Computed values

Crystal; System; Method; Remark; Result
Im-3m Mo(100) on P21 HfZrO4(001) [ferroelectric hafnia (100)]; -; r2SCAN+rVV10; this method failed a lab check: work of separation; ideal work of separation (W_sep) 2.43 J/m2
Al substituting for Ge at the NiGe(212)/Ge(001) interface; sheet concentration of 1.55×10¹⁴ atoms/cm²; HSE; "the contact is strongly strained; an idealized interface; the same calculation in r2SCAN failed its lab check"; "substitutional impurity energy in the bulk of the germanium, referenced to the principal interfacial site 1.09 eV; substitutional impurity energy in the third atomic plane of germanium, referenced to the principal interface site 0.61 eV; substitutional impurity energy on the germanium site in the second atomic plane of NiGe, referenced to the principal interface site 0.00 eV; dopant energy on the Ge sublattice deep inside NiGe, relative to the primary interface site 0.14 eV"